Simulation summary

1. bilayer with MoSeTe on top of WSe<sub>2</sub>: r2SCAN+rVV10 with HSE06 band edges (remark: this method failed a lab check: barrier for holes) ΔE<sub>v</sub> (WSe<sub>2</sub> relative to MoSeTe) -0.211 eV
2. WSi2N4 on MoSi2N4: r2SCAN+rVV10 with HSE06 band edges (remark: this method failed a lab check: barrier for holes) ΔE<sub>v</sub> (MoSi<sub>2</sub>N<sub>4</sub> relative to WSi<sub>2</sub>N<sub>4</sub>) -0.293 eV
3. bilayer with HfNBr on top of GaGeTe: r2SCAN+rVV10 with HSE06 band edges (remark: this method failed a lab check: barrier for holes) ΔE<sub>v</sub> (GaGeTe relative to HfNBr) 1.742 eV
4. bilayer with phosphorene on top of WS<sub>2</sub>: r2SCAN+rVV10 with HSE06 band edges (remark: this method failed a lab check: barrier for holes) ΔE<sub>v</sub> (WS<sub>2</sub> relative to phosphorene) -0.473 eV